Calculated properties

DFT-HSE06 run on PtV3GeSi3 (#99) finished: volume = 13.3 Å³ per atom
PET-OMat-S (machine-learned potential) run on Al5ScY4 (#123) finished: volume = 22.5 Å³ per atom
MS-B86bl run on Ga2Cd3 (#164) finished: volume = 22.5 Å³ per atom
BEEF-vdW run on CaAuLi (Imm2) finished: volume = 23.5 Å³ per atom
PET-OMat-S (machine-learned potential) run on Cd2MgS3 (#164) finished: volume = 19.9 Å³ per atom
DFT-PBEsol run on Y2RuP (Amm2) finished: volume = 20.2 Å³ per atom
DFT-PBEsol run on InAgC4N4 (#215) finished: volume = 25.4 Å³ per atom
DFT-PBEsol run on Zn2KBS3Cl2 (#155) finished: volume = 23.7 Å³ per atom